Ag5Au12Al2 (space group Immm, #71) by r²SCAN -> reflectance (450 nm) 53 %, reflectance (550 nm) 81 %, reflectance (633 nm) 88 %, reflectance (650 nm) 89 %
Ti2Co2Ir2ZnAl (space group P-4m2, #115) by r²SCAN -> sizes of spin moments (with spin-orbit coupling, Co) 1.28 μB
RbLa2CuSe4 (space group Cmcm, #63) by r²SCAN+rVV10 shifted to the HSE06 gap -> refractive index at 589 nm (along a) 2.68, refractive index at 589 nm (along b) 2.57, refractive index at 589 nm (along c) 2.76
SrV2O6 (space group C2/m, #12) by r²SCAN -> hole mass (at 5° from a) 1.1 m_e, hole mass (at 5° from the normal to the ab plane) 2.8 m_e, hole mass (along b) 6.3 m_e
YCoRu (space group Imma, #74) by r²SCAN -> field gradient Vzz (Y) -2.95 ×10²¹ V/m², field gradient's asymmetry (Y) 0.59, field gradient Vzz (Co) 1.47 ×10²¹ V/m², field gradient's asymmetry (Co) 0.68, quadrupole coupling size (Co) 14.9 MHz, highest NQR line (Co) 3.04 MHz
NaTl2Br3 (space group Immm, #71) by r²SCAN+rVV10 -> formation energy -1.20 eV per atom
PbIn2CrF8 (space group P-1) by r²SCAN+U -> electron mass (at 12° from c) 0.44 m_e, electron mass (at 7° from a) 1.0 m_e, electron mass (at 14° from the normal to the ac plane) 1.5 m_e
GdNiSi2 (space group Cmcm) by r²SCAN -> shear modulus 73.8 GPa, Young's modulus 186 GPa, Poisson ratio 0.26, density 6.90 g/cm³, hydrostatic bulk modulus 127 GPa, universal anisotropy index 0.23
YScCuAl (space group F-43m, #216) by r²SCAN -> unscreened plasma energy of free electrons 3.32 eV, lowest plasmon 13.11 eV, plasmonic quality −ε1/ε2 at 633 nm 0.04, sunlight absorbed by an opaque piece 49 %, daylight through a 10 nm film 34 %, mean interband ε2 from 800 to 2500 nm 24
Ca3MgNp2N6 (space group C2/m, #12) by HSE -> calculated band gap 1.70 eV
Rb2Na3InO4 (space group Pnnm, #58) by r²SCAN -> electron mass (along c) 0.37 m_e, electron mass (along a) 0.38 m_e, electron mass (along b) 0.39 m_e
CsYS4 (space group P4/nbm) by r²SCAN+rVV10 shifted to the HSE06 gap -> refractive index at long wavelengths 2.31, electronic permittivity 5.35, refractive index at 589 nm 2.43, birefringence at long wavelengths 0.281, birefringence at 589 nm 0.329, onset of direct absorption at 1 per μm 3.22 eV
Sr3Al2MoO9 (space group P-3m1) by HSE -> calculated band gap 2.64 eV
RbLiInI3 (space group P2_1/m, #11) by r²SCAN+rVV10 -> mean Bader charge (Rb) 0.83 e, mean Bader charge (Li) 0.89 e, mean Bader charge (In) 0.63 e, mean Bader charge (I) -0.78 e
MnGaMoO6 (space group P4_2nm, #102) by r²SCAN+U -> site moments (Mn) 2.73 μB, site moments (Mo) 0.57 μB
Sc5Co2In2Ga (space group P4/mbm, #127) by r²SCAN+SOC -> orbital moments (spins along c, Co) 0.021 μB, orbital moments (spins along a, Co) 0.031 μB